Computed values

| Crystal | Symmetry | System | Theory | Remark | Result |
|---|---|---|---|---|---|
| TaNbO$_5$ | Pm | Ru$_{\mathrm{Ta}}$ defect, +2.4% biaxial strain in the (001) plane (indexed on the ordered cell), 1 in 4 | LDA | doubtful | net spin moment of the cell 0.080 μB; largest spin moment on one atom 0.041 μB |
| BaLa$_2$ZrO$_6$ | P2$_1$/c | - | GGA-PBE | - | electron effective mass 0.66 electron masses |